Computed values

| Formula | Space group | Case | Functional | Remark | Result | experimental value |
|---|---|---|---|---|---|---|
| Li4La4SiGe5 | Cm | - | PET-MAD-S 1.6 (machine-learned potential) | - | enthalpy of formation -0.80 eV/atom | - |
| ZrMoSeTe3 | Pm | - | DFT (PBEsol) | doubtful: it includes the strain energy of another functional's geometry | enthalpy of formation -0.61 eV/atom | - |
| zinc-blende Si0.5Ge0.5(110) surface | F-43m | 3.9 Å film with H-terminated surfaces | HSE06@PBE | - | E_vac − E_CBM 2.53 eV | - |
| Fe2As(001) surface | P4/nmm | 11.6 Å thick layer | DFT (r2SCAN) | doubtful: it includes the strain energy of another functional's geometry | surface energy 0.52 J/m² | - |
| ordered ZnS0.6Se0.4 | C2 | - | PET-OMat-S (machine-learned potential) | - | enthalpy of formation -0.77 eV/atom | - |
| SrMg2FeH8 | P-3m1 | - | hybrid DFT (HSE06) | - | calculated width of the largest electronic gap close to EF 3.772 eV; calculated energy gap between occupied and unoccupied states 3.772 eV | - |
| ordered Mg0.5Cd0.5Se(100) surface | Pmn2_1 | 8.5 Å thick layer | PBEsol+D3(BJ) | - | calculated band gap Eg 2.01 eV | - |
| fcc Co(001) surface | - | 15.6 Å thick layer | DFT (LDA) | - | net magnetization 1.60 μB per atom | - |
| ordered Ga0.2Al0.8As(010) surface | Imm2 | 10.1 Å thick layer | HSE06@PBE | - | IP 5.60 eV | - |
| ordered In0.25Ga0.75Se | P3m1 | neutral v(Se) (site 4 of 4), 32-site supercell, all Δμ = 0 relative to the elemental phases | PBE+D3(BJ) | - | defect formation energy 3.04 eV | - |
| Pd2PtCo3O6 | C2/m | - | DFT (PBEsol) | - | mean atomic volume 10.1 A^3/atom | - |
| Ag2Ga2SeS3 | C2 | - | PET-MAD-S 1.6 (machine-learned potential) | - | ΔH_mix relative to AgGaS2 (I-42d) and AgGaSe2 (I-42d) 3.078 meV per atom | - |
| chalcopyrite CuGaSe2 | I-42d | neutral Ga-on-Cu antisite, 32-atom cell, from the pure elements | DFT (PBEsol) | - | defect formation energy 1.53 eV | - |
| epsilon-InSe | P-6m2 | Pb(In) (site 2 of 2), biaxial ε∥ = +1.5% on (0001), doping level 1/16 | PBEsol+D3(BJ) | doubtful: the moment doesn't fit the electron count, so bands are partly filled on this k-mesh | total spin moment ms of the cell 0.558 μ_B; largest atomic spin magnetic moment 0.082 μ_B | - |
| GaAl4P5 | Imm2 | - | PBEsol+D3(BJ) | - | hole effective mass (harmonic mean over directions) 0.315 m₀ | - |
| CaZrCo4Si4 | C2/m | (010) surface, 3.8 Å film | DFT (r2SCAN) | doubtful: it includes the strain energy of another functional's geometry | surface energy 2.22 J/m² | - |
| TiW(010) surface | Cmmm | 13.7 Å thick layer | DFT (PBE) | - | density of states within about 0.2 eV of the Fermi energy 1.463 states/eV per atom | - |
| GeCSi4 | C222_1 | - | DFT (LDA) | doubtful: the gap is so narrow that the bands may be inverted | average electron effective mass 0.27 m₀ | - |
| hexagonal TaSi2(0001) surface | - | 8.8 Å thick layer | DFT (PBEsol) | - | density of states within about 0.2 eV of the Fermi energy 0.770 states/eV per atom | - |
| AuAg7 | Pmm2 | - | DFT (PBE) | - | density of states within about 0.4 eV of the Fermi energy 0.275 states/eV per atom | - |
| Pb2CdS2Se | P-3m1 | neutral Pb(i), 24-site supercell, all Δμ = 0 relative to the elemental phases | LAK | doubtful: it includes the strain energy of another functional's geometry | defect formation energy 5.12 eV | - |
| GaAlO3(11-20) surface | R3c | 4.9 Å thick layer | DFT (PBE) | doubtful: it includes the strain energy of another functional's geometry | surface energy 1.50 J/m² | - |
| NiO8ICl | R3 | sheet, 1 layer | PBE0 | - | calculated band gap Eg 4.58 eV | - |
| GeS2 | P3_221 | - | DFT (r2SCAN) | - | calculated band gap Eg 1.97 eV | GeS2 (amorphous): optical gap = 3.07 eV |